rhombohedral barium titanate, Mn on the Ti site / DD-RSH-CAM / distance from the Mn atom to its nearest neighbour, O (charge -1) 1.87 Å / displacement of the Mn atom from the lattice site (charge -1) 0.11 Å / distance from the Mn atom to its nearest neighbour, O (charge -2) 2.17 Å / displacement of the Mn atom from the lattice site (charge -2) 0.13 Å / distance from the Mn atom to its nearest neighbour, O (charge -3) 2.15 Å / displacement of the Mn atom from the lattice site (charge -3) 0.14 Å
cubic yttrium oxide (space group Ia-3, cubic), interstitial Mn / HSE / distance from the Mn atom to its nearest neighbour, O (charge +4) 1.93 Å / distance from the Mn atom to its nearest neighbour, O (charge +3) 1.94 Å / distance from the Mn atom to its nearest neighbour, O (charge +2) 1.95 Å / distance from the Mn atom to its nearest neighbour, O (charge +1) 1.91 Å / distance from the Mn atom to its nearest neighbour, O (charge 0) 1.82 Å / distance from the Mn atom to its nearest neighbour, O (charge -1) 1.84 Å
ceria (CeO2) (space group Fm-3m, cubic), Mn on the Ce site / r²SCAN / distance from the Mn atom to its nearest neighbour, O (charge -1) 1.89 Å / displacement of the Mn atom from the lattice site (charge -1) 0.88 Å
alpha-quartz germanium dioxide (space group P3121, trigonal), Mn on the Ge site / HSE / distance from the Mn atom to its nearest neighbour, O (charge +1) 1.67 Å / displacement of the Mn atom from the lattice site (charge +1) 0.04 Å / distance from the Mn atom to its nearest neighbour, O (charge 0) 1.75 Å / displacement of the Mn atom from the lattice site (charge 0) 0.08 Å / distance from the Mn atom to its nearest neighbour, O (charge -1) 1.82 Å / displacement of the Mn atom from the lattice site (charge -1) 0.19 Å